Simulation summary

WTiCAl [R3m] / r²SCAN+SOC / density of states N(E) averaged over approximately E_F ± 0.4 eV: 0.584 states/eV per atom
gallium aluminum arsenide Ga₂AlAs₃ [Imm2], (010) slab, 12.1 Å film / MS2 (remark: doubtful: it includes the strain energy of another functional's geometry) / specific surface energy: 0.7 J/m^2
In₃Ga₂As₃Sb₂ [Cm], neutral In_Sb (next to 3 Ga and 1 In), 30-atom cell / WC / computed energy gap between occupied and unoccupied states: 0.000 eV
InGaAsSb [R3m], (112̄0) slab, 4.3 Å film / RPBE / conduction band minimum below the vacuum level: 3.3 eV
zirconium palladium telluride ZrPdTe₄ [C2/m] / MACE-MPA-0 (machine-learned potential) / atomic volume: 30 Å^3/atom
intermetallic RhCo₃Ni [Imm2] / MACE-MPA-0 (machine-learned potential) / E_f: 0.0 eV/atom
wurtzite BP [P63mc], (11-20) surface, 4.7 Å film / DFT (LDA) / conduction band minimum below the vacuum level: 5.8 eV
zirconium titanium chromium nitride Zr₂Ti₂CrN₅ [Immm], (010) slab, 6.5 Å film / DFT (r2SCAN) / workfunction: 3.0 eV
Bi2SeTe2 [R3m], sheet, 3 layers / DFT (LDA) (remark: doubtful) / ionisation energy: 5.9 eV
ferroelectric LiNbO3 [R3c], (11-20) surface, 10.3 Å film / DFT-PBE (remark: doubtful: it includes the strain energy of another functional's geometry) / specific surface energy: 0.9 J/m^2
Sn [Fm3̄m] / DFT-PBEsol / density of states N(E) averaged over approximately E_F ± 0.2 eV: 0.528 states/eV per atom / mean Fermi speed: 15.11 10⁵ m/s
SiGe [P3m1], Al substituting for Si, 1 in 18 / revTPSS / computed largest E_g near the Fermi energy: 0.323 eV / computed energy gap between occupied and unoccupied states: 0.000 eV; vs experiment: Si0.5Ge0.5 (alloy, amorphous): optical gap = 1.45 eV (film, hydrogenated a-Si,Ge:H, about 50 at.% Ge, glow discharge, Tauc plot)
hafnium zirconium oxide HfZrO₄ [Pmmn] / revPBE / atomic volume: 12 Å^3/atom
sodium gallium aluminum oxide Na₂GaAlO₄ [Pc], neutral Va_Ga, 32-atom cell, from the pure elements / PBEsol+D3 (remark: doubtful: it includes the strain energy of another functional's geometry) / E_f: 10.2 eV
potassium manganese sulfide K₂MnS₂ [Ibam], As_S, 25% As / hybrid DFT (HSE06) (remark: not the ground state) / computed largest E_g near the Fermi energy: 1.415 eV / computed energy gap between occupied and unoccupied states: 0.621 eV / total magnetization of the cell: 9 μ_B / maximum local spin moment: 4.211 μ_B
TiAl2 [I41/amd] / DFT (LDA) / density of states N(E) averaged over approximately E_F ± 0.4 eV: 0.447 states/eV per atom
K₄Na₂Al₂AsP₃ [Cm] / DFT-PBEsol (remark: doubtful: it includes the strain energy of another functional's geometry) / enthalpy of mixing ΔH_mix from the Ibam end members K₂NaAlAs₂ and K₂NaAlP₂: 1.062 meV per atom
intermetallic Mn₂AgAl [P4/mmm] / DFT-PBE (remark: not the ground state) / E_f: 0.1 eV/atom
strontium tin phosphide SrSnP, (100) slab, about 9 Å thick (on the ordered crystal's own axes) / r²SCAN+rVV10 / workfunction: 3.5 eV
ScSbSe₂Te [R3m], freestanding sheet, 1 layer / DFT (LDA) (remark: doubtful) / ionisation energy: 4.9 eV
Sn₄S₇Se [Pm], Sb_Sn (site 4 of 4), 1 in 8 / r²SCAN+D3(BJ) / substitutional energy: 1.1 eV
Ga₂SeS [P3m1], freestanding sheet, 3 layers / PET-OMAD-S+D3(BJ) (machine-learned potential) / cleaving energy: 0.5 J/m^2
intermetallic Li₃Au [Fm3̄m] / PBE+D3 / density of states N(E) averaged over approximately E_F ± 0.4 eV: 0.331 states/eV per atom
Cd₆SSe₅ [R3], Sb_Cd (site 3 of 4), 1 in 12 / AM05 (remark: doubtful: the moment doesn't fit the electron count, so bands are partly filled on this k-mesh) / total magnetization of the cell: 0.779 μ_B / maximum local spin moment: 0.169 μ_B